Calculations on monoclinic BeGeAsP (Cc, no. 9) with a photovoltaic cell's simulation (drift-diffusion, with HSE06's gap and AMSET on r2SCAN's bands) yield a photovoltaic efficiency η under lamplight of 2.35 %, a J–V curve fill factor under lamp irradiation of 58 %, a short-circuit photocurrent normalised to incident optical power from the lamp of 144 mA/W and an open-circuit voltage under lamp illumination of 0.28 V.
With a photovoltaic cell's simulation (drift-diffusion, with HSE06's gap and AMSET on r2SCAN's bands), we obtain for tetragonal Cu₂InGaS₄ (I4̄2m, no. 121) a photovoltaic efficiency η under lamplight of 19.9 %, a J–V curve fill factor under lamp irradiation of 73 %, a short-circuit photocurrent normalised to incident optical power from the lamp of 469 mA/W and an open-circuit voltage under lamp illumination of 0.58 V.
With a photovoltaic cell's simulation (drift-diffusion, with HSE06's gap and AMSET on r2SCAN's bands), we obtain for monoclinic Ba₃Si₂As₄ (C2/c, no. 15) a photovoltaic efficiency η under lamplight of 12.1 %, a J–V curve fill factor under lamp irradiation of 65 %, a short-circuit photocurrent normalised to incident optical power from the lamp of 464 mA/W and an open-circuit voltage under lamp illumination of 0.40 V.
Calculations on orthorhombic Cd₃Te₂S (Imm2, no. 44) (light: lamp, lifetime: 1, gap: HSE06, bands: semilocal) with a photovoltaic cell's simulation (drift-diffusion, with HSE06's gap and AMSET on r2SCAN's bands) yield a photovoltaic efficiency η under lamplight of 14.4 %, an open-circuit voltage under lamp illumination of 0.45 V, a short-circuit photocurrent normalised to incident optical power from the lamp of 466 mA/W and a J–V curve fill factor under lamp irradiation of 68 %.
Calculations on tetragonal ordered Cd₀.₅Zn₀.₅Te (I4̄2d, no. 122) with a photovoltaic cell's simulation (drift-diffusion, with HSE06's gap and AMSET on r2SCAN's bands) yield a photovoltaic efficiency η under lamplight of 24.7 %, a J–V curve fill factor under lamp irradiation of 76 %, a short-circuit photocurrent normalised to incident optical power from the lamp of 450 mA/W and an open-circuit voltage under lamp illumination of 0.72 V.
With a photovoltaic cell's simulation (drift-diffusion, with HSE06's gap and AMSET on r2SCAN's bands), we obtain for tetragonal CuCdGaS₃ (I4̄2d, no. 122) (light: lamp, lifetime: 1, gap: HSE06, bands: semilocal) a photovoltaic efficiency η under lamplight of 21.5 %, an open-circuit voltage under lamp illumination of 0.94 V, a short-circuit photocurrent normalised to incident optical power from the lamp of 292 mA/W and a J–V curve fill factor under lamp irradiation of 78 %.
With a photovoltaic cell's simulation (drift-diffusion, with HSE06's gap and AMSET on r2SCAN's bands), we obtain for triclinic RuSi₄P₄ (P1, no. 1) a photovoltaic efficiency η under lamplight of 4.65 %, a J–V curve fill factor under lamp irradiation of 80 %, a short-circuit photocurrent normalised to incident optical power from the lamp of 53 mA/W and an open-circuit voltage under lamp illumination of 1.09 V.